formula; space group; system; method; remark; avg. Fermi velocity vF [10⁵ m/s]
Ru2AlCu; R-3m; on the lattice of Ru2NiCu; HISS; -; 5.157
In2SnPb; I-4m2; -; HSE06 hybrid DFT; doubtful; 10.82